Q: What does DFT-r2SCAN give for CoVRhSe4 (Cm)?
A: The avg. NN distance at the V site (9 neighbors) is 2.696 Å.